Simulation summary

compound; case; functional; remark; force constant k of the Si–As stretch (4 nearest As atoms) [eV/Å²]
AsIn; Si_In, defect charge of +1; r²SCAN; the host's gap nearly or wholly closes in this functional; 5.2